ZrRuSb in P31m, trigonal was studied in rSCAN, where its theoretical energy gap equals 0.00 eV.